Calculated properties

## cubic Hf$_2$Rh$_6$C in Fm$\bar{3}$m, No. 225, (111) facet, 18.3 Å thick film
r²SCAN results
surface energy: 2.46 J/m²